With r²SCAN+U, we obtain for UIn₂NaCl₆ [R3] an electron effective mass of 1.00 electron masses.

Calculations on TiAlLa₃Se₇ [P6₃] with r²SCAN+rVV10 yield an electron effective mass of 2.10 electron masses.